Task: estimate the MACE-MPA-0 (machine-learned potential) result for ZrNb3 (P2/m, No. 10).
Answer: lowest ω_opt(Γ) (< 0 if imaginary) 96.13 cm⁻¹

Q: What does PBEsol give for TiZrCN (P4/mmm, No. 123) (+3% strain applied along the [100] axis)?
A: The lowest ω_opt(Γ) (< 0 if imaginary) is 220.2 cm⁻¹.

Task: estimate the PET-OMat-S (machine-learned potential) result for Mn2NiCu (R3m).
Answer: lowest ω_opt(Γ) (< 0 if imaginary) 97.61 cm⁻¹

Task: estimate the SevenNet-l3i5 (machine-learned potential) result for Mo3Ni2Al4 (C222, No. 21).
Answer: lowest ω_opt(Γ) (< 0 if imaginary) -95.98 cm⁻¹

Task: estimate the PBE+D3 result for ordered CdSe0.5Te0.5 (P3m1, No. 156) (biaxial ε∥ = +2.25%, (0001) plane).
Answer: lowest ω_opt(Γ) (< 0 if imaginary) 26.22 cm⁻¹

Task: estimate the r²SCAN result for CuAu-ordered Ga0.5Al0.5As (P-4m2, No. 115) (+2% strain applied along the [001] axis).
Answer: lowest ω_opt(Γ) (< 0 if imaginary) 94.56 cm⁻¹

Task: estimate the PBE result for Pt2Si3 (P63/mmc, No. 194) (under biaxial strain of +2.4% in the (0001) plane, other dimensions fixed).
Answer: lowest ω_opt(Γ) (< 0 if imaginary) -33.22 cm⁻¹

Task: estimate the MACE-MPA-0 (machine-learned potential) result for Al4PAsSb2 (Ama2, No. 40).
Answer: lowest ω_opt(Γ) (< 0 if imaginary) 61.09 cm⁻¹

Q: What does PBEsol give for ZnInPS (R3m)?
A: The lowest ω_opt(Γ) (< 0 if imaginary) is 59.66 cm⁻¹.

Q: What does rev-vdW-DF2 give for InBNP (P-6m2, No. 187)?
A: The lowest ω_opt(Γ) (< 0 if imaginary) is -390.7 cm⁻¹.

Task: estimate the PBE result for rock-salt scandium mononitride (Fm-3m, No. 225) (biaxial ε∥ = -2.25%, (001) plane).
Answer: lowest ω_opt(Γ) (< 0 if imaginary) 227.5 cm⁻¹

Task: estimate the PBE result for hcp elemental silver (P63/mmc, No. 194) (biaxial ε∥ = -0.75%, (0001) plane).
Answer: lowest ω_opt(Γ) (< 0 if imaginary) 63.22 cm⁻¹

Q: What does PBE+D3(BJ) give for cuprite copper(I) oxide?
A: The lowest ω_opt(Γ) (< 0 if imaginary) is 63.01 cm⁻¹.

Q: What does PET-OMat-S (machine-learned potential) give for hafnium orthosilicate (C2/m, No. 12)?
A: The lowest ω_opt(Γ) (< 0 if imaginary) is -72.99 cm⁻¹.

Q: What does MACE-MPA-0 (machine-learned potential) give for MnPdCoNi5 (Pmm2, No. 25)?
A: The lowest ω_opt(Γ) (< 0 if imaginary) is 128.0 cm⁻¹.

Q: What does PBEsol give for SrHfP2 (R-3m, No. 166) (under 2 GPa)?
A: The lowest ω_opt(Γ) (< 0 if imaginary) is 113.4 cm⁻¹.

Q: What does SevenNet-0 (machine-learned potential) give for Ba3O2Se (I4/mmm)?
A: The lowest ω_opt(Γ) (< 0 if imaginary) is -106.8 cm⁻¹.

Q: What does TPSS give for YGaN2 (R-3m, No. 166)?
A: The lowest ω_opt(Γ) (< 0 if imaginary) is 88.32 cm⁻¹.

Task: estimate the PET-OMat-S (machine-learned potential) result for IrAuAg2 (Pmm2, No. 25).
Answer: lowest ω_opt(Γ) (< 0 if imaginary) 39.07 cm⁻¹

Task: estimate the PBEsol result for ScGa2AlS6 (R3).
Answer: lowest ω_opt(Γ) (< 0 if imaginary) 80.36 cm⁻¹, mean high-frequency relative permittivity 9.597 and n∞ (orientational average) 3.098

Task: estimate the SevenNet-l3i5 (machine-learned potential) result for In2BiSe4 (P4/nnc, No. 126).
Answer: lowest ω_opt(Γ) (< 0 if imaginary) 20.54 cm⁻¹

Task: estimate the SevenNet-l3i5 (machine-learned potential) result for Zn6SnO8 (Fm-3m, No. 225).
Answer: lowest ω_opt(Γ) (< 0 if imaginary) 31.19 cm⁻¹

Task: estimate the PBE result for ordered Mg0.5Zn0.5Se (R3m, No. 160).
Answer: lowest ω_opt(Γ) (< 0 if imaginary) 51.97 cm⁻¹

Q: What does rev-vdW-DF2 give for a 2D form of indium monosulfide?
A: The lowest ω_opt(Γ) (< 0 if imaginary) is 46.28 cm⁻¹.

Q: What does r²SCAN give for CuW (P4/mmm)?
A: The lowest ω_opt(Γ) (< 0 if imaginary) is 157.8 cm⁻¹.

Task: estimate the PET-MAD-S 1.6 (machine-learned potential) result for a 2D form of germanium carbide (-0.8% uniaxial strain along the shortest lattice vector).
Answer: lowest ω_opt(Γ) (< 0 if imaginary) 265.6 cm⁻¹

Task: estimate the optB88-vdW result for InSbSe2Te (R3m, No. 160).
Answer: lowest ω_opt(Γ) (< 0 if imaginary) 38.83 cm⁻¹

Q: What does PBEsol give for half-Heusler NbCoSb (F-43m, No. 216) (biaxial ε∥ = +2.4%, (001) plane)?
A: The lowest ω_opt(Γ) (< 0 if imaginary) is 172.1 cm⁻¹.

Q: What does PET-OMAD-S (machine-learned potential) give for Sc6InAlN8 (P-42m, No. 111)?
A: The lowest ω_opt(Γ) (< 0 if imaginary) is 113.3 cm⁻¹.

Q: What does PET-OMat-S (machine-learned potential) give for GaAlNP (P3m1, No. 156) (+1% strain applied along the [0001] axis)?
A: The lowest ω_opt(Γ) (< 0 if imaginary) is 125.9 cm⁻¹.

Q: What does LDA give for SiPN3 (Amm2, No. 38)?
A: The lowest ω_opt(Γ) (< 0 if imaginary) is -79.98 cm⁻¹.

Q: What does LDA give for Sn8SiC (Imm2, No. 44)?
A: The lowest ω_opt(Γ) (< 0 if imaginary) is 34.66 cm⁻¹.